Ag4Au (R-3m) by EAM (force field) => bulk modulus B0 110 GPa
nickel pyrovanadate (C2) by r2SCAN => a-axis lattice constant 12.88 angstrom, length of lattice vector b 8.411 angstrom, unit cell dimension c 7.066 angstrom
sulfuric anhydride (P21/c), Se-for-O substitution (site 2 of 3), 1/24 substitution by r2SCAN+D3(BJ) => substitution energy 3.2 eV
(100) La2MgY surface (C2/m), 7.8 Å thick by PBEsol => surface energy 0.9 J m-2
LuAP (Imma), In-for-Al substitution, 1/8 substitution by r2SCAN+D3(BJ)-ATM => substitution energy 5.5 eV
S2SeY4 (R-3m) by PET-OMAD-S (machine-learned potential) => E_form -1.8 eV/atom
Cd3HgSe2Te2 (Cm), S-for-Te substitution (next to 2 Cd and 2 Hg), 1/8 substitution by LDA (remark: doubtful: it includes the strain energy of another functional's geometry) => substitution energy -0.4 eV
AgAu4Sr2Zn3 (P-4m2), neutral Zn vacancy (4-fold site), 30-atom supercell, referenced to the pure elements by SevenNet-l3i5 (machine-learned potential) (remark: doubtful: it relaxed to a cell whose proportions differ from the given one's by over 8%) => E_f 0.5 eV
Zr2Pt2GaBi (I-42d), (110) surface, 8.9 Å film by r2SCAN+rVV10 => surface energy 1.9 J m-2
(110) AlCoCuIr surface (F-43m), 6.2 Å thick by vdW-DF => net magnetization 0.4 Bohr magnetons per atom
S2Se2SiSn (P1) by HSE06+D3 => calculated VBM–CBM gap 0.9 eV
B2Rh5Sc2V (P4/mbm), Nb-for-vanadium substitution, 1/4 substitution by r2SCAN => a-axis lattice constant 9.345 angstrom, unit cell dimension c 3.067 angstrom, average distance from the dopant site to its 8 nearest neighbors 2.664 angstrom, change in average atomic volume 1.036 %